Relaxed structures from a DFT study of Bi on Si's site at the perfect screw dislocation in Si (Fd-3m)

They can include metastable forms and reference structures, such as a clean host or a free molecule. Learned potentials proposed many of the starting structures, and made any amorphous part.

The defect in the dipole's cell (BiSi575, charge +1), relaxed in r2SCAN:
576
Lattice="20.3435 -18.8596 1.9249 19.8426 18.8596 -1.9245 0 0 15.3992" pbc="T T T"
Si 28.894 9.821 -0.959
Si 13.286 8.964 -0.686
Si 26.658 9.085 -0.737
Si 24.427 5.975 -0.553
Si 13.279 6.609 -0.623
Si 15.505 9.772 -0.55
Si 24.412 13.013 -0.576
Si 17.761 5.879 -0.46
Si 19.978 6.688 -0.452
Si 19.972 9.044 -0.493
Si 22.192 9.854 -0.538
Si 15.506 12.13 -0.518
Si 22.188 12.211 -0.485
Si 17.724 12.934 -0.443
Si 17.785 3.525 -0.321
Si 17.704 15.289 -0.313
Si 19.914 16.107 -0.292
Si 13.564 -0.453 0.049
Si 15.727 0.365 -0.029
Si 39.067 0.388 0.008
Si 19.854 18.458 -0.045
Si 5.596 0.443 0.08
Si 28.829 0.538 0.272
Si 24.641 -3.506 0.394
Si 13.501 -2.811 0.36
Si 5.486 2.787 0.359
Si 34.532 3.47 0.386
Si 26.879 -2.735 0.534
Si 32.314 2.646 0.504
Si 11.317 -3.7 0.643
Si 7.718 3.509 0.609
Si 11.307 -6.019 0.717
Si 7.711 5.883 0.705
Si 29.151 -6.679 0.844
Si 30.034 6.693 0.841
Si 29.147 -9.041 0.923
Si 30.03 9.047 0.919
Si 9.055 -6.681 1.042
Si 9.928 9.013 0.975
Si 9.926 6.65 1.053
Si 31.365 -5.907 1.189
Si 27.81 3.736 1.235
Si 27.782 6.05 1.168
Si 12.163 9.757 1.195
Si 25.546 9.856 1.238
Si 31.363 -3.533 1.281
Si 14.409 5.845 1.348
Si 25.545 12.219 1.3
Si 6.763 -2.662 1.378
Si 12.202 2.678 1.351
Si 16.63 6.646 1.44
Si 23.316 6.723 1.4
Si 16.626 9.003 1.391
Si 23.316 9.079 1.371
Si 18.846 9.808 1.432
Si 14.383 12.911 1.396
Si 4.545 -3.484 1.5
Si 33.592 -2.806 1.531
Si 25.566 3.077 1.495
Si 14.422 3.487 1.494
Si 21.1 5.913 1.481
Si 18.839 12.164 1.476
Si 21.056 12.972 1.464
Si 10.282 -0.549 1.602
Si 18.905 2.737 1.638
Si 21.114 3.556 1.614
Si 21.029 15.325 1.605
Si 33.49 -0.462 1.806
Si 23.063 -0.493 1.925
Si 2.2 0.418 1.906
Si 12.4 0.354 1.883
Si 18.974 0.387 1.906
Si 35.711 0.36 1.908
Bi 25.462 0.459 1.876
Si 16.77 -0.432 1.956
Si 6.675 -0.338 2.027
Si 19.16 -16.121 2.179
Si 21.371 -15.305 2.202
Si 21.246 -3.575 2.216
Si 16.827 -2.785 2.188
Si 21.348 -12.95 2.333
Si 19.074 -6.716 2.34
Si 14.616 -3.588 2.291
Si 23.461 -2.789 2.266
Si 35.66 2.703 2.263
Si 4.362 3.575 2.285
Si 16.882 -12.224 2.372
Si 23.567 -12.148 2.409
Si 16.87 -9.868 2.423
Si 23.566 -9.791 2.443
Si 19.091 -9.068 2.382
Si 14.632 -5.942 2.42
Si 21.291 -5.922 2.354
Si 14.659 -13.027 2.461
Si 25.793 -6.63 2.519
Si 10.153 -2.772 2.511
Si 12.421 -9.082 2.62
Si 25.786 -8.986 2.581
Si 12.418 -6.736 2.629
Si 28.058 -3.505 2.596
Si 31.16 3.479 2.55
Si 28.033 -5.874 2.707
Si 8.812 2.869 2.656
Si 31.154 5.848 2.691
Si 28.853 0.557 2.818
Si 8.709 0.563 2.931
Si 28.895 9.836 2.899
Si 7.935 -5.864 3.034
Si 11.059 5.848 3.046
Si 32.513 -6.752 3.112
Si 28.908 2.869 3.089
Si 26.663 9.087 3.144
Si 7.945 -3.495 3.154
Si 30.266 -2.78 3.23
Si 11.06 3.482 3.184
Si 13.284 6.634 3.233
Si 26.663 6.731 3.158
Si 13.279 8.996 3.17
Si 24.427 5.98 3.339
Si 15.505 9.78 3.3
Si 22.189 9.846 3.313
Si 15.5 12.136 3.332
Si 24.409 13.003 3.264
Si 17.754 5.87 3.388
Si 19.973 6.681 3.397
Si 19.97 9.038 3.355
Si 22.187 12.202 3.363
Si 17.718 12.941 3.408
Si 34.718 -3.594 3.45
Si 3.395 -2.716 3.482
Si 15.559 2.698 3.476
Si 17.774 3.514 3.527
Si 24.435 3.632 3.477
Si 17.696 15.297 3.541
Si 36.929 -2.786 3.552
Si 22.236 2.775 3.554
Si 19.907 16.11 3.563
Si 3.242 -0.376 3.821
Si 36.881 -0.433 3.783
Si 15.597 0.356 3.832
Si 39.086 0.385 3.834
Si 19.834 18.459 3.829
Si 13.373 -0.46 3.931
Si 20.055 -0.406 3.88
Si 26.945 -0.408 3.922
Si 5.407 0.438 3.899
Si 22.233 0.424 3.873
Si 32.528 0.357 3.856
Si 22.496 -16.092 4.1
Si 18.034 -15.345 4.138
Si 17.942 -3.575 4.13
Si 20.152 -2.76 4.113
Si 30.421 -0.561 4.141
Si 13.487 -2.804 4.21
Si 5.473 2.796 4.21
Si 34.523 3.488 4.249
Si 18.008 -12.989 4.276
Si 24.688 -12.931 4.337
Si 20.228 -12.182 4.268
Si 20.219 -9.825 4.31
Si 15.751 -6.729 4.334
Si 22.435 -6.664 4.304
Si 17.968 -5.929 4.26
Si 24.639 -3.496 4.265
Si 13.542 -12.244 4.432
Si 15.757 -9.086 4.365
Si 22.443 -9.023 4.354
Si 24.661 -5.86 4.401
Si 26.89 -2.739 4.415
Si 32.302 2.679 4.388
Si 26.911 -12.152 4.508
Si 13.538 -9.89 4.499
Si 26.912 -9.797 4.523
Si 11.256 -3.525 4.458
Si 7.657 3.685 4.495
Si 11.266 -5.899 4.554
Si 7.67 6.003 4.571
Si 29.153 -6.692 4.701
Si 30.022 6.654 4.684
Si 29.142 -9.05 4.77
Si 9.932 9.021 4.827
Si 30.02 9.017 4.762
Si 9.05 -6.662 4.901
Si 9.923 6.664 4.898
Si 31.405 -6.029 5.024
Si 27.805 5.892 5.031
Si 31.423 -3.71 5.1
Si 27.816 3.517 5.133
Si 12.161 9.773 5.072
Si 25.53 9.88 5.089
Si 6.772 -2.694 5.198
Si 12.212 2.648 5.229
Si 14.408 5.832 5.195
Si 16.627 9 5.239
Si 23.308 9.087 5.229
Si 25.53 12.233 5.154
Si 4.551 -3.5 5.337
Si 14.431 3.47 5.348
Si 21.093 5.912 5.331
Si 16.63 6.642 5.291
Si 23.303 6.735 5.268
Si 18.848 9.807 5.281
Si 18.844 12.164 5.322
Si 14.385 12.912 5.255
Si 21.063 12.975 5.312
Si 33.605 -2.814 5.381
Si 25.586 2.795 5.374
Si 21.041 15.331 5.449
Si 8.689 0.532 5.451
Si 18.9 2.737 5.485
Si 21.113 3.555 5.463
Si 33.677 -0.456 5.695
Si 6.571 -0.371 5.732
Si 18.938 0.387 5.749
Si 25.686 0.45 5.706
Si 16.756 -0.437 5.766
Si 23.462 -0.386 5.765
Si 2.198 0.416 5.805
Si 35.84 0.361 5.769
Si 12.297 0.323 5.878
Si 19.167 -16.125 6.024
Si 21.378 -15.315 6.048
Si 16.817 -2.787 6.031
Si 14.608 -3.597 6.137
Si 21.283 -3.536 6.069
Si 23.501 -2.725 6.129
Si 35.678 2.701 6.104
Si 4.358 3.573 6.141
Si 21.354 -12.959 6.181
Si 16.884 -12.213 6.225
Si 19.099 -9.053 6.235
Si 19.09 -6.697 6.194
Si 21.31 -5.892 6.206
Si 14.663 -13.015 6.322
Si 23.573 -12.158 6.26
Si 16.877 -9.856 6.276
Si 23.565 -9.803 6.293
Si 14.629 -5.951 6.262
Si 12.408 -9.09 6.443
Si 25.792 -9.024 6.426
Si 12.406 -6.733 6.431
Si 25.787 -6.663 6.367
Si 28.03 -3.542 6.447
Si 8.821 2.754 6.362
Si 31.127 3.481 6.431
Si 10.162 -2.882 6.504
Si 28.018 -5.899 6.565
Si 31.136 5.851 6.55
Si 30.368 -0.587 6.662
Si 28.891 9.816 6.742
Si 10.263 -0.577 6.781
Si 7.918 -5.859 6.894
Si 30.271 -2.894 6.942
Si 11.043 5.843 6.888
Si 32.507 -6.732 7.011
Si 7.915 -3.495 7.033
Si 11.028 3.476 7.006
Si 26.653 6.729 6.956
Si 13.286 8.963 7.013
Si 26.656 9.078 6.964
Si 28.92 2.755 7.076
Si 13.279 6.609 7.076
Si 15.505 9.772 7.149
Si 24.411 13.013 7.126
Si 17.76 5.878 7.241
Si 24.438 5.933 7.165
Si 19.972 9.043 7.208
Si 22.19 9.856 7.169
Si 15.506 12.129 7.182
Si 22.187 12.212 7.218
Si 34.714 -3.595 7.306
Si 3.415 -2.718 7.324
Si 15.577 2.706 7.335
Si 24.447 3.576 7.292
Si 19.978 6.685 7.251
Si 17.724 12.934 7.256
Si 36.923 -2.784 7.413
Si 22.236 2.767 7.4
Si 17.787 3.525 7.381
Si 17.705 15.288 7.387
Si 19.914 16.108 7.407
Si 32.401 0.321 7.561
Si 22.283 0.414 7.636
Si 3.373 -0.375 7.679
Si 20.075 -0.406 7.687
Si 26.669 -0.379 7.732
Si 36.881 -0.434 7.683
Si 15.722 0.365 7.679
Si 39.068 0.388 7.708
Si 19.856 18.458 7.654
Si 13.56 -0.454 7.753
Si 5.597 0.442 7.78
Si 22.49 -16.091 7.962
Si 18.044 -15.338 7.982
Si 17.938 -3.567 7.976
Si 20.149 -2.756 7.955
Si 28.789 0.53 7.983
Si 18.014 -12.985 8.123
Si 20.232 -12.18 8.113
Si 17.963 -5.923 8.108
Si 24.646 -3.512 8.107
Si 13.5 -2.813 8.061
Si 5.486 2.786 8.059
Si 34.529 3.47 8.086
Si 24.69 -12.931 8.197
Si 20.222 -9.825 8.158
Si 15.751 -9.083 8.215
Si 22.443 -9.023 8.201
Si 15.744 -6.726 8.184
Si 22.436 -6.667 8.153
Si 24.66 -5.87 8.249
Si 32.311 2.647 8.207
Si 13.526 -12.231 8.285
Si 13.523 -9.866 8.347
Si 11.316 -3.703 8.343
Si 26.867 -2.706 8.253
Si 7.718 3.508 8.309
Si 26.905 -12.133 8.407
Si 26.909 -9.783 8.401
Si 11.306 -6.021 8.417
Si 7.711 5.882 8.406
Si 30.016 6.671 8.542
Si 29.148 -9.049 8.626
Si 29.153 -6.688 8.554
Si 30.022 9.03 8.618
Si 9.054 -6.685 8.742
Si 9.931 9.006 8.676
Si 9.927 6.645 8.753
Si 31.365 -5.909 8.891
Si 27.752 3.687 8.94
Si 27.764 6.006 8.866
Si 12.164 9.756 8.895
Si 25.545 9.853 8.937
Si 31.362 -3.534 8.988
Si 14.408 5.845 9.048
Si 25.545 12.217 8.999
Si 6.763 -2.662 9.078
Si 12.201 2.678 9.05
Si 16.629 6.647 9.14
Si 23.321 6.712 9.1
Si 16.625 9.003 9.091
Si 23.317 9.07 9.07
Si 18.845 9.808 9.132
Si 14.384 12.911 9.095
Si 4.544 -3.484 9.2
Si 33.591 -2.805 9.233
Si 25.567 2.797 9.221
Si 14.421 3.488 9.193
Si 21.103 5.905 9.18
Si 18.839 12.164 9.176
Si 21.054 12.976 9.164
Si 10.278 -0.55 9.301
Si 18.913 2.736 9.338
Si 21.124 3.549 9.313
Si 21.029 15.328 9.305
Si 33.483 -0.46 9.507
Si 25.493 0.439 9.544
Si 23.332 -0.385 9.619
Si 2.201 0.418 9.606
Si 12.395 0.354 9.583
Si 18.984 0.386 9.606
Si 35.706 0.36 9.607
Si 16.776 -0.433 9.656
Si 6.674 -0.338 9.728
Si 19.16 -16.121 9.879
Si 21.37 -15.305 9.901
Si 21.276 -3.543 9.913
Si 16.828 -2.785 9.888
Si 21.348 -12.951 10.033
Si 19.086 -6.702 10.04
Si 14.616 -3.59 9.991
Si 23.486 -2.727 9.961
Si 35.66 2.703 9.961
Si 4.362 3.575 9.985
Si 16.882 -12.221 10.071
Si 23.566 -12.149 10.109
Si 16.874 -9.863 10.123
Si 23.566 -9.792 10.143
Si 19.096 -9.059 10.082
Si 14.63 -5.945 10.12
Si 21.305 -5.897 10.052
Si 14.659 -13.026 10.16
Si 25.792 -6.633 10.219
Si 10.152 -2.773 10.21
Si 12.414 -9.091 10.32
Si 25.786 -8.988 10.281
Si 12.415 -6.742 10.329
Si 28.046 -3.505 10.293
Si 31.158 3.482 10.25
Si 28.03 -5.873 10.41
Si 8.812 2.868 10.356
Si 31.154 5.847 10.39
Si 28.811 0.559 10.504
Si 8.707 0.562 10.632
Si 28.894 9.83 10.597
Si 7.934 -5.866 10.733
Si 11.059 5.847 10.747
Si 32.514 -6.753 10.813
Si 28.911 2.866 10.776
Si 26.663 9.078 10.841
Si 7.945 -3.497 10.853
Si 30.254 -2.777 10.93
Si 11.06 3.482 10.885
Si 13.283 6.634 10.933
Si 26.662 6.721 10.851
Si 13.279 8.996 10.87
Si 24.439 5.94 11.022
Si 15.505 9.78 11
Si 22.188 9.849 11.005
Si 15.5 12.136 11.032
Si 24.409 13.003 10.962
Si 34.718 -3.593 11.149
Si 24.452 3.584 11.142
Si 17.754 5.871 11.086
Si 19.973 6.679 11.093
Si 19.97 9.036 11.053
Si 22.186 12.204 11.06
Si 17.718 12.942 11.108
Si 3.395 -2.715 11.182
Si 15.559 2.698 11.173
Si 17.774 3.515 11.222
Si 17.697 15.297 11.241
Si 36.929 -2.786 11.251
Si 22.244 2.768 11.26
Si 19.906 16.111 11.263
Si 26.775 -0.349 11.391
Si 3.243 -0.376 11.521
Si 36.883 -0.432 11.479
Si 15.593 0.356 11.525
Si 22.285 0.418 11.53
Si 39.087 0.386 11.532
Si 19.835 18.46 11.528
Si 13.37 -0.461 11.628
Si 20.095 -0.405 11.56
Si 5.407 0.438 11.599
Si 32.508 0.356 11.553
Si 22.496 -16.092 11.8
Si 18.034 -15.344 11.837
Si 17.947 -3.572 11.827
Si 20.158 -2.756 11.806
Si 30.391 -0.551 11.829
Si 24.638 -3.493 11.945
Si 13.486 -2.804 11.908
Si 5.473 2.796 11.91
Si 34.525 3.488 11.947
Si 18.008 -12.988 11.975
Si 24.688 -12.931 12.036
Si 20.228 -12.18 11.967
Si 20.22 -9.823 12.009
Si 15.753 -6.728 12.032
Si 22.437 -6.661 12.002
Si 17.971 -5.926 11.958
Si 13.541 -12.242 12.131
Si 15.757 -9.084 12.063
Si 22.443 -9.02 12.052
Si 24.661 -5.855 12.098
Si 26.858 -2.673 12.066
Si 32.304 2.68 12.082
Si 26.911 -12.152 12.209
Si 13.539 -9.889 12.198
Si 26.912 -9.798 12.222
Si 11.255 -3.527 12.157
Si 7.657 3.685 12.196
Si 11.265 -5.901 12.253
Si 7.67 6.004 12.271
Si 29.155 -6.699 12.394
Si 30.024 6.656 12.382
Si 29.144 -9.054 12.468
Si 9.932 9.021 12.526
Si 30.021 9.019 12.461
Si 9.05 -6.666 12.6
Si 9.923 6.664 12.598
Si 31.404 -6.027 12.722
Si 27.808 5.894 12.727
Si 31.419 -3.707 12.796
Si 27.818 3.519 12.819
Si 12.161 9.774 12.772
Si 25.531 9.88 12.783
Si 6.773 -2.694 12.898
Si 12.212 2.648 12.928
Si 14.408 5.832 12.895
Si 23.303 6.736 12.936
Si 16.627 9 12.939
Si 23.308 9.087 12.915
Si 25.531 12.232 12.852
Si 4.551 -3.5 13.036
Si 14.431 3.47 13.046
Si 21.093 5.912 13.028
Si 16.63 6.642 12.989
Si 18.848 9.807 12.979
Si 18.844 12.165 13.021
Si 14.385 12.912 12.954
Si 21.063 12.976 13.01
Si 33.603 -2.814 13.079
Si 25.588 2.797 13.064
Si 21.04 15.332 13.149
Si 8.689 0.533 13.152
Si 18.898 2.739 13.181
Si 21.109 3.555 13.155
Si 25.683 0.447 13.313
Si 33.679 -0.455 13.382
Si 6.571 -0.371 13.432
Si 18.941 0.386 13.416
Si 16.758 -0.438 13.452
Si 23.461 -0.384 13.457
Si 2.198 0.417 13.505
Si 35.841 0.362 13.463
Si 12.297 0.323 13.577
Si 19.168 -16.124 13.723
Si 21.379 -15.314 13.747
Si 16.818 -2.787 13.725
Si 14.609 -3.596 13.834
Si 21.282 -3.535 13.764
Si 23.5 -2.724 13.813
Si 35.68 2.701 13.802
Si 4.359 3.575 13.841
Si 21.354 -12.958 13.88
Si 16.885 -12.212 13.924
Si 19.099 -9.053 13.934
Si 19.09 -6.697 13.893
Si 21.311 -5.891 13.903
Si 14.664 -13.015 14.02
Si 23.573 -12.156 13.958
Si 16.878 -9.855 13.974
Si 23.566 -9.8 13.991
Si 14.629 -5.95 13.96
Si 12.409 -9.089 14.141
Si 25.793 -9.019 14.124
Si 12.406 -6.732 14.13
Si 25.788 -6.657 14.061
Si 28.024 -3.528 14.1
Si 8.821 2.755 14.062
Si 31.137 3.487 14.127
Si 28.019 -5.89 14.246
Si 10.163 -2.882 14.203
Si 31.141 5.857 14.248
Si 30.395 -0.585 14.348
Si 10.264 -0.577 14.481
Si 7.918 -5.859 14.591
Si 30.265 -2.889 14.637
Si 11.043 5.844 14.588
Si 32.508 -6.731 14.709
Si 7.916 -3.495 14.732
Si 11.029 3.477 14.706
Si 26.657 6.737 14.65
Si 28.929 2.767 14.762
Si 24.418 3.628 14.939
Si 34.715 -3.594 15.003
Si 3.415 -2.718 15.023
Si 15.576 2.706 15.033
Si 36.923 -2.783 15.112
Si 22.223 2.775 15.103
Si 26.789 -0.453 15.241
Si 32.419 0.322 15.257
Si 22.233 0.413 15.296
Si 3.373 -0.374 15.379
Si 20.036 -0.41 15.37
Si 36.88 -0.434 15.379
Si 20.143 -2.761 15.649
Si 22.49 -16.09 15.661
Si 18.046 -15.338 15.682
Si 17.932 -3.57 15.673
Si 18.015 -12.985 15.822
Si 20.233 -12.18 15.812
Si 17.961 -5.926 15.806
Si 24.69 -12.929 15.896
Si 20.223 -9.825 15.856
Si 15.752 -9.083 15.914
Si 22.445 -9.022 15.9
Si 15.742 -6.727 15.883
Si 22.436 -6.666 15.851
Si 24.662 -5.867 15.947
Si 13.53 -12.228 15.984
Si 13.524 -9.864 16.046
Si 26.905 -12.13 16.107
Si 26.91 -9.78 16.1
